DFT results

Calculations on RuOsB<sub>4</sub>(110) surface (Pmm2) (9.7 Å thick layer) with PBEsol yield an average nearest-neighbour interatomic distance of 1.903 Å, a film thickness measured between the outermost atomic centers of 8.065 Å and a shortest nearest-neighbor distance of 1.752 Å.
Calculations on the (11-20) surface of Ti2CN (R-3m) (9.1 Å film) with PBE yield an average nearest-neighbour interatomic distance of 2.062 Å, a film thickness measured between the outermost atomic centers of 7.642 Å and a shortest nearest-neighbor distance of 2.001 Å.
With LDA, we obtain for NiFe<sub>2</sub>(10-10) surface (P-3m1) (16.8 Å thick layer) an average nearest-neighbour interatomic distance of 2.329 Å, a film thickness measured between the outermost atomic centers of 15.54 Å and a shortest nearest-neighbor distance of 2.249 Å.
Calculations on the (110) surface of GeSiO4 (C2221) (10.0 Å film) with r²SCAN yield an average nearest-neighbour interatomic distance of 1.652 Å, a film thickness measured between the outermost atomic centers of 6.613 Å and a shortest nearest-neighbor distance of 1.610 Å.
Calculations on ilmenite-type TaLiO<sub>3</sub>(11-20) surface (10.5 Å thick layer) with PBE yield an average nearest-neighbour interatomic distance of 1.919 Å, a film thickness measured between the outermost atomic centers of 11.14 Å and a shortest nearest-neighbor distance of 1.806 Å.
With PBE+D3(BJ), we obtain for a two-dimensional crystal of VNbSnS<sub>6</sub> (Cm) (2L) an average nearest-neighbour interatomic distance of 2.425 Å, a thickness t measured between outermost atomic centres of 8.639 Å and an average interlayer distance d of 5.605 Å.
Calculations on TlCsClI(110) surface (P4mm) (10.6 Å thick layer) with PBE yield an average nearest-neighbour interatomic distance of 3.214 Å, a film thickness measured between the outermost atomic centers of 7.036 Å and a shortest nearest-neighbor distance of 2.898 Å.
With PBEsol, we obtain for rock-salt CsCl(001) surface (10.3 Å thick layer) an average nearest-neighbour interatomic distance of 3.421 Å, a film thickness measured between the outermost atomic centers of 6.846 Å and a shortest nearest-neighbor distance of 3.419 Å.
With PBEsol, we obtain for a film, in (010) orientation, of ordered TiSi<sub>0.5</sub>Ge<sub>0.5</sub> (around 7 Å in thickness, indices relative to the ordered structure's axes, outermost Ge exchanged for Pt) an average nearest-neighbour interatomic distance of 2.554 Å, a thickness t measured between outermost atomic centres of 5.983 Å and a nearest-neighbor distance between a substituted site and the rest of the film of 2.505 Å.
Calculations on the (010) surface of CsYAg8 (C2/m) (4.7 Å film) with PBE yield an average nearest-neighbour interatomic distance of 2.911 Å, a film thickness measured between the outermost atomic centers of 3.612 Å and a shortest nearest-neighbor distance of 2.805 Å.
Calculations on the (110) surface of TiSnS4 (Imma) (7.5 Å film) with PBEsol yield an average nearest-neighbour interatomic distance of 2.384 Å, a film thickness measured between the outermost atomic centers of 5.693 Å and a shortest nearest-neighbor distance of 2.318 Å.
With PBEsol, we obtain for ordered Hf<sub>0.5</sub>Zr<sub>0.5</sub>O<sub>2</sub>(010) surface (P2<sub>1</sub>/m) (5.4 Å thick layer) an average nearest-neighbour interatomic distance of 2.066 Å, a film thickness measured between the outermost atomic centers of 4.615 Å and a shortest nearest-neighbor distance of 2.013 Å.
With PBEsol, we obtain for Al<sub>3</sub>Ga<sub>2</sub>AsSb<sub>4</sub>(11-20) surface (R3m) (4.3 Å thick layer) an average nearest-neighbour interatomic distance of 2.555 Å, a film thickness measured between the outermost atomic centers of 2.854 Å and a shortest nearest-neighbor distance of 2.410 Å.
With PBEsol, we obtain for tetragonal rutile VO<sub>2</sub>(100) surface (4.5 Å thick layer) an average nearest-neighbour interatomic distance of 1.789 Å, a film thickness measured between the outermost atomic centers of 4.138 Å and a shortest nearest-neighbor distance of 1.786 Å.
Calculations on the (110) surface of CsCl-type RuSi (Pm-3m) (16.5 Å film) with PBEsol yield an average nearest-neighbour interatomic distance of 2.481 Å, a film thickness measured between the outermost atomic centers of 14.53 Å and a shortest nearest-neighbor distance of 2.420 Å.
Calculations on the (010) surface of InAlN2 (Pmc21) (5.8 Å film) with PBEsol yield an average nearest-neighbour interatomic distance of 1.918 Å, a film thickness measured between the outermost atomic centers of 3.618 Å and a shortest nearest-neighbor distance of 1.867 Å.
With r²SCAN, we obtain for Cd<sub>2</sub>MgS<sub>3</sub>(010) surface (Imm2) (18.4 Å thick layer) an average nearest-neighbour interatomic distance of 2.466 Å, a film thickness measured between the outermost atomic centers of 16.57 Å and a shortest nearest-neighbor distance of 2.421 Å.
With PBEsol, we obtain for CoLiOSe(11-20) surface (R3m) (6.3 Å thick layer) an average nearest-neighbour interatomic distance of 1.950 Å, a film thickness measured between the outermost atomic centers of 5.643 Å and a shortest nearest-neighbor distance of 1.814 Å.
With PBEsol, we obtain for NiSi(010) surface (Pmmn) (8.1 Å thick layer) an average nearest-neighbour interatomic distance of 2.303 Å, a film thickness measured between the outermost atomic centers of 6.474 Å and a shortest nearest-neighbor distance of 2.258 Å.
With PBE, we obtain for the (010) surface of SnSi5C2 (Cm) (8.9 Å film) an average nearest-neighbour interatomic distance of 2.024 Å, a film thickness measured between the outermost atomic centers of 8.329 Å and a shortest nearest-neighbor distance of 1.797 Å.
Calculations on the (001) surface of rock-salt InAs (Fm-3m) (11.3 Å film) with PBEsol yield an average nearest-neighbour interatomic distance of 2.768 Å, a film thickness measured between the outermost atomic centers of 8.631 Å and a shortest nearest-neighbor distance of 2.763 Å.
Calculations on Au<sub>2</sub>Pd(001) surface (Cmcm) (8.2 Å thick layer) with PBE yield an average nearest-neighbour interatomic distance of 2.843 Å, a film thickness measured between the outermost atomic centers of 6.153 Å and a shortest nearest-neighbor distance of 2.828 Å.
Calculations on ordered W<sub>0.5</sub>Mo<sub>0.5</sub>B<sub>2</sub>(11-20) surface (R3m) (7.5 Å thick layer) with PBEsol yield an average nearest-neighbour interatomic distance of 1.895 Å, a film thickness measured between the outermost atomic centers of 6.165 Å and a shortest nearest-neighbor distance of 1.664 Å.
Calculations on ReW<sub>4</sub>(0001) surface (R-3m) (13.6 Å thick layer) with PBEsol yield an average nearest-neighbour interatomic distance of 2.617 Å, a film thickness measured between the outermost atomic centers of 12.19 Å and a shortest nearest-neighbor distance of 2.495 Å.
With PBE+D3(BJ), we obtain for a sheet of Ta2WS6 (Cm) (1 layer) an average nearest-neighbour interatomic distance of 2.433 Å, a thickness t measured between outermost atomic centres of 3.129 Å and a unit-cell edge length a of 5.660 Å.
With PBEsol, we obtain for the (110) surface of MnPtAs (F-43m) (10.5 Å film) an average nearest-neighbour interatomic distance of 2.522 Å, a film thickness measured between the outermost atomic centers of 8.554 Å and a shortest nearest-neighbor distance of 2.471 Å.
With PBEsol, we obtain for Co<sub>2</sub>SrAs<sub>2</sub>(101) surface (I4/mmm) (11.1 Å thick layer) an average nearest-neighbour interatomic distance of 2.421 Å, a film thickness measured between the outermost atomic centers of 10.05 Å and a shortest nearest-neighbor distance of 2.191 Å.
With PBEsol, we obtain for the (110) face of stishovite (SiO<sub>2</sub>) (P4<sub>2</sub>/mnm) (8.9 Å thick layer) an average nearest-neighbour interatomic distance of 1.735 Å, a film thickness measured between the outermost atomic centers of 8.262 Å and a shortest nearest-neighbor distance of 1.675 Å.
Calculations on NbZr<sub>2</sub>CN<sub>2</sub>(010) surface (Imm2) (4.5 Å thick layer) with r²SCAN yield an average nearest-neighbour interatomic distance of 2.169 Å, a film thickness measured between the outermost atomic centers of 2.327 Å and a shortest nearest-neighbor distance of 2.085 Å.
With PBE, we obtain for the (11-20) surface of rhombohedral Sb (R-3m) (10.9 Å film) an average nearest-neighbour interatomic distance of 2.850 Å, a film thickness measured between the outermost atomic centers of 8.443 Å and a shortest nearest-neighbor distance of 2.768 Å.
Calculations on CuPt(11-20) surface (P-6m2) (4.1 Å thick layer) with PBE yield an average nearest-neighbour interatomic distance of 2.544 Å, a film thickness measured between the outermost atomic centers of 2.618 Å and a shortest nearest-neighbor distance of 2.455 Å.
Calculations on the (110) surface of SnPb2S3 (I4/mmm) (6.0 Å film) with PBE yield an average nearest-neighbour interatomic distance of 2.652 Å, a film thickness measured between the outermost atomic centers of 2.853 Å and a shortest nearest-neighbor distance of 2.575 Å.